Calculated properties

Q: What does MACE-MPA-0 (machine-learned potential) give for Gd2CoAl4Sn2 in I4/mmm?
A: The K$_{0}$ is 82 GPa.

Q: What does HSE06 give for vanadium cobalt silicide (V$_{5}$CoSi$_{2}$) in P$\bar{4}$m2?
A: The K$_{0}$ is 229 GPa.